The (001) surface of CaCoGe (space group P4/nmm) (no spin) was studied in r2SCAN, where its work function equals 2.5 eV.

Within r2SCANh, monoclinic RaZn7Sc15GaO32 (space group Cm, #8) is found to have a density of 4.74 g/cm³ and an energy above competing phases of 76 meV/atom.

Within r2SCAN+D4, ScTe2 (space group P-3m1) is found to have a net magnetic moment of 0.0 μB/atom.

Within r2SCAN, the (101) face of orthorhombic Ba2AlNbO6 (space group Pmc21, #26) (remark: perhaps lowered by a distortion) is found to have a surface energy of 0.8 J/m2.

The (001) face of monoclinic La5ThAlGe5 (space group P21/m, #11) was studied in PBEsol, where its surface energy equals 0.8 J/m2.

Within r2SCAN, monoclinic La7PmBi7IO32 (space group P2, #3) (remark: 4f levels left out) is found to have a calculated band gap of 0.8 eV.

Within r2SCAN, Ti2AlC MAX phase (space group P63/mmc) is found to have a density of 4.03 g/cm³, an energy above competing phases of -13 meV/atom, a cohesive energy of 5.94 eV/atom and a states at Fermi level of 0.31 per eV per atom. In the lab, Ti2AlC (P63/mmc) shows a density of 4.1 g/cm³ (211 MAX phase).

BiScTiO6 (space group I4) was studied in r2SCAN, where its shear modulus equals 29 GPa and its Young's modulus equals 79 GPa.

inverse spinel NiMn2O4 (space group P4122, #91) was studied in r2SCAN+U, where its shear modulus equals 58 GPa and its Young's modulus equals 158 GPa.

ZnGa2GeAs4 (space group I-42m) was studied in r2SCAN+rVV10, where its formation energy equals -0.3 eV/atom.

Within LDA, hexagonal LaAg5 (space group P6/mmm, #191) is found to have a density of 9.52 g/cm³ and a states at Fermi level of 0.51 per eV per atom.

Within r2SCAN+U, trigonal Cs3TlMo2(SO4)6 (space group P-3, #147) (remark: the magnetic order is undecided) is found to have a largest atomic moment of 1.81 μB, a magnetisation of 0.12 T and a lead of parallel spins over the best other order of 0.0 meV per magnetic atom.

Cu2NiAlS4 (space group Pc) was studied in HSE06, where its calculated least direct gap equals 0.28 eV.

Within r2SCAN, FeCo11 (space group P-3m1) is found to have a shear modulus of 97 GPa and a Young's modulus of 252 GPa.

Within r2SCAN, a neutral O vacancy in NiCr3Ru4(BO3)8 (space group R-3) (O-rich) is found to have a formation energy of 5.2 eV.

Cs11Sb3O13 (space group P1) (compare: mixture) was studied in LDA, where its volume in LDA equals 25.30 Å³ per atom and its formation energy in LDA equals -1.694 eV per atom.

Within the Bethe-Salpeter equation (on r2SCAN's bands), rhombohedral Mg15Ti16RuO48 (space group R3, #146) is found to have a binding energy of the lowest singlet exciton by the Bethe-Salpeter equation of 0.898 eV and a height of the lowest singlet exciton above the lowest triplet of 278.3 meV.

Fe2Co4NiAl3 (space group R-3m) was studied in r2SCAN, where its volume equals 12 Å³/atom.

triclinic Be2In2O5 (space group P-1, #2) was studied in r2SCAN, where its volume equals 12 Å³/atom.

cubic MgMo2O4 (space group Fd-3m, #227) was studied in r2SCAN+U, where its volume equals 12 Å³/atom.

BaZrOs3PtAl3 (space group Pmmn) was studied in r2SCAN, where its bulk modulus equals 57 GPa.

Within r2SCAN+U, at the ground state's structure, LaOI (space group P4/nmm) is found to have an estimated depth of Ce³⁺'s 5d level below the conduction band of 0.60 eV.

cubic La3BiN (space group Pm-3m, #221) was studied in r2SCAN+rVV10, where its net magnetic moment equals 0.0 μB/atom.

Within r2SCAN+rVV10, the (001) face of tetragonal ZrOSe (space group P4/nmm, #129) is found to have a surface energy of 0.4 J/m2.